Calculated properties

1L MoS2 with 0.7 O_S substitutions per nm², recoil ejection of Mo from the surface, kick along the outward normal to Mo, 5 Mo-S and 1 Mo-O bonds to the surface, 1.63 Å below the highest atom, 1.40 nm² cell at 0 K by r2SCAN (remark: on a coarse k-mesh that may miss the band edges) => calculated initial band gap of the slab (before the kick) 2.17 eV
ordered Mg0.25Zn0.75Se in P-43m, point defect N_i, chemically ordered alloy, growth conditions giving the lowest formation energy, Δμ(N) = -1.03 eV with respect to elemental N by r2SCAN with HSE06 band edges (remark: a lower state may be missing; an unsure finite-size correction; not checked against measurements) => formation energy E_f of the defect with charge -3 for a Fermi level at the top of the valence band 12.25 eV
Ge(001)-(2×1):H surface, apart from the reacting sites, reaction SnH3* + H* → SnH2* + H2(g) (elimination from an adsorbed fragment; the group's H leaves with the other site's H) at the two atoms of one dimer (Ge-SnH3 and Ge-H), lateral cell area of 2.56 nm² by r2SCAN+rVV10 (remark: not checked against measurements) => reaction energy to the separated products at the best site found 0.81 eV
heavily Mn-doped 4H-SiC (P6_3mc) with 2.78% substitution on the Si sublattice (1.3×10²¹ cm⁻³), r2SCAN cell dimensions of the dopant-free crystal, periodic neutral dopants, k site 4-fold coordinated by C, local point group 3m, spin-orbit effects excluded by r2SCAN (remark: not checked against measurements; another form is close in energy, and other methods may prefer it) => calculated bandgap shift upon doping, measured between the host-like band edges 0.081 eV
O1 Zn1, Na_Zn-Na_Zn complex, charge -1, spin 1/2, about Cs symmetry, nucleus: Na with 4 O at 2.15 to 2.25 Å, part of the defect, 2.25 Å from the atom with the most spin by PBEsol on HSE06 geometries (remark: another electronic state than HSE06's; the isotropic part lacks core polarization) => isotropic hyperfine constant A_iso of ²³Na -4.34 MHz, ²³Na axial hyperfine parameter b (with A∥ = a + 2b) 2.49 MHz
gaseous PH2(NEt2), name: (diethylamino)phosphine by binary-encounter-Bethe (BEB) theory on Hartree-Fock orbitals with an ωB97M-V threshold (remark: not checked against measurements) => electron-impact ionisation rate coefficient for Maxwellian electrons at kT = 2 eV 7.5e-16 m³/s, electron-impact ionisation rate coefficient for Maxwellian electrons at kT = 3 eV 4.7e-15 m³/s, electron-impact ionisation rate coefficient for Maxwellian electrons at kT = 5 eV 2.6e-14 m³/s
a-InGaZnO (In:Ga:Zn = 2:1:1), O atom (bonded to 4 In; 3.55 Å from the defect) at an O vacancy (charge +2; the missing O was bonded to 3 In and 1 Zn; nearest metals In at 2.2 Å, In at 2.4 Å, In at 2.4 Å, Zn at 2.9 Å and Ga at 3.5 Å) by LAK on r2SCAN geometries (remark: such values missed their lab check; a learned potential made the glass; includes a lasting rearrangement of the glass) => C_Q (e²qQ/h) of ¹⁷O -1.91 MHz
bilayer of GaSe-type GaInS2 (S-Ga-In-S from the bottom) on GaSe in AbbA AbbA stacking, site letters run upward, cations lowercase and anions uppercase, layers constrained to equal in-plane lattice constants by rev-vdW-DF2 (remark: not checked against measurements; sensitive to the choice of valence shells) => E − E(AbbA BccB) 71.65 meV per unit cell, d_int (distance between the layers' facing atomic planes) 3.803 Å